{"compound": "Fe3Ni3Zn2C2", "space_group": "Fmmm, No. 69", "method": "HSE", "density of states within about 0.4 eV of the Fermi level [states/eV per atom]": 0.256, "spin polarisation near the Fermi level [%]": 7.77, "largest spin moment on one atom [μB]": 2.944}
{"compound": "Ba2GaAl", "space_group": "R3m", "system": "+1.5% biaxial strain in the (0001) plane", "method": "HSE", "volume [Å³/atom]": 42.0}
{"compound": "In2Ga2BAs5", "space_group": "I-4m2", "method": "WC", "volume [Å³/atom]": 23.2}
{"compound": "ScAlSi", "space_group": "I4/mmm, No. 139", "system": "same cell size and shape as ScAlGe", "method": "r2SCAN+rVV10", "density of states within about 0.2 eV of the Fermi level [states/eV per atom]": 0.406}